With DFT (PBEsol), we obtain for bcc Mo (shear strain of +1.5% between the [001] and [110] directions) (remark: doubtful) an energy relative to the unstrained cell of 1.319 meV/atom.